First-principles data

* Li$_2$CdSiSe$_4$ (I$\bar{4}$2m): rMS-RPBEl cell volume per atom 24.9 A^3/atom
* Li2TlICl2 (I-42m): MACE-MPA-0 (machine-learned potential) cell volume per atom 28.0 A^3/atom
* Co2PdNi (P-6m2): PET-OMat-S (machine-learned potential) cell volume per atom 12.1 A^3/atom
* MgPbS$_2$ (R$\bar{3}$m): PET-OMat-S (machine-learned potential) cell volume per atom 22.3 A^3/atom
* TiVRhGa (F$\bar{4}$3m): r2SCAN cell volume per atom 14.4 A^3/atom
* CdHg$_2$S$_2$Se (Cmc2$_1$): PBEsol cell volume per atom 26.2 A^3/atom
* Ir$_3$Zn$_7$ (C2/m): PBEsol cell volume per atom 13.5 A^3/atom
* AgHS (Ama2): PBEsol (remark: doubtful: it relaxed to a cell whose proportions differ from the given one's by over 8%) cell volume per atom 16.6 A^3/atom